Q: What does HSE06 hybrid DFT give for a neutral vacant C site (Va<sub>C</sub>) (next to 1 Hf and 5 Ta) in HfTa<sub>3</sub>C<sub>4</sub> [I4/mmm, tetragonal] (32-atom cell, from the pure elements) (remark: doubtful: it includes the strain energy of another functional's geometry)?
A: The formation enthalpy is 0.91 eV.

Task: estimate the MGGAC result for the (1 1 0) La<sub>2</sub>Ni<sub>2</sub>Au surface [Cmmm, orthorhombic] (11.3 Å film).
Answer: electron work function 2.60 eV

Q: What does MS-PBEl give for Lu<sub>4</sub>Sc<sub>2</sub>Zn<sub>5</sub>Si [Cm, monoclinic] (remark: doubtful: it includes the strain energy of another functional's geometry)?
A: The E<sub>form</sub> is -0.40 eV atom⁻¹.

Task: estimate the r2SCAN+rVV10 result for a Cl-on-O substitution (Cl<sub>O</sub>) in pyrite-type plumbic oxide [Pa-3, cubic] (1 in 16).
Answer: calculated E<sub>LUMO</sub> − E<sub>HOMO</sub> 0.000 eV

Task: estimate the r2SCAN+rVV10 result for a vanadium-on-Cu substitution in delafossite LaCuO<sub>2</sub> (1 in 8) (remark: doubtful: differences from other cells or methods may come from unequal k-meshes, smearings or other settings).
Answer: highest spin moment of any atom 1.475 μB

Q: What does SevenNet-l3i5 (machine-learned potential) give for Co<sub>3</sub>NiB<sub>4</sub> [Cm, monoclinic]?
A: The bulk modulus B is 303 GPa.

Task: estimate the r2SCAN meta-GGA result for neutral antisite Ti on the Sn sublattice (Ti<sub>Sn</sub>) in Ti<sub>4</sub>AlSnC<sub>2</sub> [P-6m2, hexagonal] (32-atom cell).
Answer: D(E) averaged from about 0.4 eV below to about 0.4 eV above E<sub>F</sub> 0.511 states/eV per atom

Task: estimate the r2SCAN+rVV10 result for the (1 1 0) half-Heusler TiNiGe surface [F-43m, cubic] (7.9 Å film).
Answer: specific surface energy 2.64 J/m2

Task: estimate the r2SCAN meta-GGA result for the (11-20) La<sub>2</sub>PAs surface [R-3m, rhombohedral] (6.4 Å film).
Answer: electron work function 3.36 eV

Q: What does r2SCAN meta-GGA give for a neutral Sb-on-Ti antisite (next to 4 Sb and 8 Ti) in Ti5In2Sb [I4/mmm] (32-atom cell, from the pure elements)?
A: The formation enthalpy is 0.78 eV.

Experimentally, bulk GeO2 (rutile, P42/mnm) has an optical gap of 5.35 eV (direct-allowed transition).
Q: What does revTPSS give for the (1 0 0) surface plane of GeO<sub>2</sub> (germanium(IV) oxide) [Pnma, orthorhombic] (7.2 Å film)?
A: The calculated band gap is 2.53 eV.

Task: estimate the r2SCAN meta-GGA result for Zn substituting for Cu in V4AuCuC2 [P-6m2] (1 in 4).
Answer: substitution energy -0.62 eV